Calculated properties

DFT-r2SCAN run on Gd3Bi3Cd2TeO13 (C2/m) finished: V/N = 18 Å3/atom
DFT-r2SCAN run on La5O6 (No. 12) finished: V/N = 18 Å3/atom
r2SCAN+U run on Cu2MoO4 (No. 15) finished: V/N = 12 Å3/atom
DFT-HSE06 run on beta-CrAsO4 finished: V/N = 11 Å3/atom